Computed values

Crystal & Symmetry & Case & Functional & Remark & Result \\
\hline
AuInSn & P2/m, #10 & - & HSE06 hybrid DFT & - & density of states N(E) averaged over approximately E$_F$ ± 0.2 eV 0.347 states/eV per atom \\
SrMgC2O6 & R-3 & +1% biaxial strain in the (0001) plane & DFT (PBEsol) & without LO-TO splitting & highest optical phonon frequency at Γ 1430 cm^-1 \\
CaMgSn & P6$_3$mc, #186 & - & DFT (PBEsol) & - & density of states N(E) averaged over approximately E$_F$ ± 0.2 eV 0.147 states/eV per atom; G$_H$ 31.56 GPa; aggregate Young's modulus Y (VRH) 75.40 GPa; C$_{11}$ 93.80 GPa; C$_{12}$ 32.03 GPa; C$_{13}$ 19.85 GPa \\
Au$_3$AsTe$_4$ & I$\bar{4}$2m, #121 & on the lattice of Cu3AsTe4 & r2SCAN meta-GGA & - & average nearest-neighbor distance 2.580 Å; average Au-site bond length (4 nearest neighbors) 2.584 Å \\
V$_2$Zn$_5$In & C222, #21 & - & r2SCAN meta-GGA & - & ρ 7.242 g/cm³; average nearest-neighbor distance 2.687 Å; a-axis length 5.445 Å; b-axis lattice constant 8.394 Å; cell length c 5.454 Å; average In-site bond length (12 nearest neighbors) 2.820 Å \\
Al$_3$N$_2$As & I$\bar{4}$m2, #119 & - & HSE06 hybrid DFT & doubtful & calculated minimum direct band gap 0.834 eV \\
ordered Sn$_{0.75}$Si$_{0.25}$O$_2$ & Cmmm, #65 & - & r2SCAN meta-GGA & - & volume 11.0 Å³ per atom \\
CuGa$_2$AsTe$_2$ & I$\bar{4}$m2, #119 & - & SCAN & doubtful: it includes the strain energy of another functional's geometry & E$_{form}$ -0.31 eV atom⁻¹ \\
Pd3Ga2 & I4/mmm & - & HSE06 hybrid DFT & - & calculated band gap 0.00 eV \\
ordered Hg$_{0.8}$Mg$_{0.2}$S & R$\bar{3}$m, #166 & - & r2SCAN meta-GGA & doubtful & density of states N(E) averaged over approximately E$_F$ ± 0.2 eV 0.342 states/eV per atom \\
Na$_2$YSbTe$_4$ & P2/m, #10 & - & HSE06 hybrid DFT & - & calculated minimum direct band gap 1.702 eV \\
ordered Hf$_{0.25}$Zr$_{0.25}$Ti$_{0.5}$N & Cmmm, #65 & - & DFT-LDA & - & density of states N(E) averaged over approximately E$_F$ ± 0.2 eV 0.405 states/eV per atom \\
Cd$_2$Mg$_3$ZnS$_6$ & Cm, #8 & - & SevenNet-0 (machine-learned potential) & - & G$_H$ 20.13 GPa; aggregate Young's modulus Y (VRH) 53.78 GPa; maximum phonon frequency at Γ (simulation cell) 331.4 cm^-1; Poisson's ratio from the Hill-averaged bulk and shear moduli 0.336; longitudinal sound speed in the polycrystalline material 5.004 km/s; S-wave velocity of the polycrystalline material 2.487 km/s \\
MgLu$_2$O$_4$ & Fd$\bar{3}$m, #227 & - & DFT (PBEsol) & - & bulk modulus 133 GPa \\
Ti$_4$CAs$_2$N & P$\bar{3}$m1, #164 & - & DFT (PBEsol) & - & calculated band gap 0.00 eV \\
Cd$_2$BiSbO$_6$ & R$\bar{3}$, #148 & - & PBEsol+U+D3(BJ) & - & bulk modulus 146 GPa \\